Simulation summary

B2 AuMg in Pm-3m by PET-MAD-S 1.6 (machine-learned potential) -> formation energy per atom -0.6 eV per atom
Ba2SiGeO6 in Fm-3m by r²SCAN -> formation energy per atom -2.5 eV per atom
cubic SrZn<sub>2</sub>Y in Fm-3m by HSE06 -> formation energy per atom -0.2 eV per atom
Sc7InO12 in Pm by r²SCAN -> formation energy per atom -3.5 eV per atom
cubic ScRhNiCd in F-43m by PBEsol -> formation energy per atom -0.5 eV per atom
orthorhombic Ta<sub>2</sub>NbTiN<sub>4</sub> in Pmm2 by PBEsol -> formation energy per atom -1.4 eV per atom
MoNbAl2 in P4/mmm by r²SCAN -> formation energy per atom -0.2 eV per atom
Hf2PdTe3Se3 in R3 by MS-PBEl (remark: doubtful: it includes the strain energy of another functional's geometry) -> formation energy per atom -0.8 eV per atom
Y2Al2Se in R-3m by PET-OMat-S (machine-learned potential) -> formation energy per atom -1.0 eV per atom
tetragonal CuAg<sub>2</sub>SnTe<sub>4</sub> in I-42m by MACE-MPA-0 (machine-learned potential) -> formation energy per atom -0.2 eV per atom
tetragonal MoGaAs in P4/nmm by r2SCAN+SOC -> formation energy per atom -0.3 eV per atom
cubic Li<sub>3</sub>TaSe<sub>4</sub> in P-43m by r²SCAN -> formation energy per atom -1.2 eV per atom
hexagonal BaRh<sub>3</sub>Ga<sub>2</sub> in P6/mmm by r²SCAN -> formation energy per atom -0.7 eV per atom
ZrIr2Zn in P4/mmm by HSE06 -> formation energy per atom -0.8 eV per atom
monoclinic SrLi<sub>2</sub>SiSSe<sub>3</sub> in Cm by PBEsol -> formation energy per atom -1.3 eV per atom
V2TaNbC4 in Pmmm by PET-OMAD-S (machine-learned potential) -> formation energy per atom -0.5 eV per atom